Computed values

MgRhZn, (001) surface slab, about 14 Å thick (on the ordered crystal's own axes), with In for the outermost Mg
functional: DFT-HSE06
remark: doubtful
work function φ: 4.11 eV

F₆GaNb [P-1, No. 2]
functional: B3LYP
computed energy band gap: 4.34 eV

ordered W₀.₇₅Mo₀.₂₅S₁.₂₅Te₀.₇₅ [P3m1, No. 156], neutral vacancy on the tellurium sublattice (V_Te) (site 1 of 3), 36-atom cell, from the pure elements
functional: rVV10
ΔE_f: 1.33 eV

In₂LaS₄ [Cmmm, No. 65]
functional: PET-OMAD-S (machine-learned potential)
cell volume per atom: 23.5 Å3/atom

Ca₂Mn₃O₁₆Re [Cm, No. 8]
functional: GAM
remark: doubtful
m_h* (harmonic average over directions): 4.510 m_0

CsRbMgSn [Amm2], As substituting for Sn (site 1 of 2), 1 in 8
functional: DFT-PBEsol
remark: doubtful
energy of substitution: -0.65 eV

ordered MoS₀.₅Se₁.₅, arsenic substitutional on selenium (As_Se) (site 2 of 3) in a sheet, 1 in 18
functional: optB88-vdW
remark: doubtful
work function φ: 5.77 eV

BeCd₄SSe₄ [I-4, No. 82]
functional: PET-OMAD-S+D3(BJ) (machine-learned potential)
C44: 27.77 GPa
highest Γ-point phonon frequency of the simulation cell: 480.5 cm-1
BeCd₄Se₅–BeCd₄S₅ mixing energy (I-4 endmembers as reference): 4.787 meV atom⁻¹
Poisson's ratio from the Hill-averaged bulk and shear moduli: 0.357
v_L (polycrystal): 3.954 km/s
transverse sound velocity v_t of the polycrystalline aggregate: 1.864 km/s

Al₂InNP₂ [I-4m2, No. 119], neutral vacancy on the nitrogen sublattice (V_N), 30-atom cell, from the pure elements
functional: DFT (LDA)
remark: doubtful: it includes the strain energy of another functional's geometry
ΔE_f: 3.15 eV

Au₃Ca₂Pd₂ [C2/m, No. 12], (001) surface plane, 6.4 Å film
functional: r2SCAN+SOC
density of states N(E) averaged over approximately E_F ± 0.2 eV: 0.414 states/eV per atom

CrNi₆Sn [P4/mmm, No. 123]
functional: r2SCAN+rVV10
density of states N(E) averaged over approximately E_F ± 0.4 eV: 1.014 states/eV per atom
degree of spin polarisation around E_F: 37.17 %
highest spin magnetic moment among all atomic sites: 2.417 Bohr magnetons

FeSc₄Te [C2/c, No. 15], (010) surface plane, 12.1 Å film
functional: DFT-PBEsol
specific surface energy: 0.79 J/m2

elpasolite BiCs₂F₆Na, neutral vacancy on the cesium sublattice (V_Cs), 30-atom cell
functional: DFT-PBEsol
total spin moment per cell: 1 Bohr magnetons
highest spin magnetic moment among all atomic sites: 0.095 Bohr magnetons

SOD-OZn, sulfur substitutional on oxygen (S_O), 1 in 12
functional: DD-RSH-CAM
computed largest eigenvalue gap in the neighborhood of the Fermi level: 3.661 eV
computed energy gap between occupied and unoccupied states: 3.661 eV
expt.: undoped OZn (P63mc): band gap = 3.2 eV (bulk)

CaClNSr [R3m, No. 160]
functional: PET-OMAD-S (machine-learned potential)
C44: 33.37 GPa
Poisson's ratio from the Hill-averaged bulk and shear moduli: 0.237
v_L (polycrystal): 5.311 km/s
transverse sound velocity v_t of the polycrystalline aggregate: 3.117 km/s
Debye temperature (elastic): 377.0 K

Lu₂O₅Zr [Cmcm, No. 63], (001) surface plane, 5.4 Å film
functional: DFT-r2SCAN
conduction band minimum below the vacuum level: 1.34 eV